| formula | space group | system | functional | remark | result |
|---|---|---|---|---|---|
| Hf₃ZrSe₃Te₅ | P3m1 | Vac(Se)⁰ defect (site 1 of 3), periodic cell with 48 atoms | HSE06+D3(BJ) | - | density of states within about 0.4 eV of the Fermi level 0.184 states/eV per atom |
| ScCo₄Sn₂Ge₄(001) surface | I4̄2m | 4.1 Å thick | r2SCAN+rVV10 | - | surface energy 1.76 J/m2 |
| CaInN | - | film, in (100) orientation,, with a thickness of about 11 Å, orientation given in the ordered crystal's own axes | HSE06 | doubtful | work function 3.01 eV |
| LuF₃ (lutetium trifluoride) | Pm3̄m | Hᵢ⁰ defect, Lu-rich case, periodic cell with 32 atoms | PBEsol | - | defect formation energy 2.29 eV |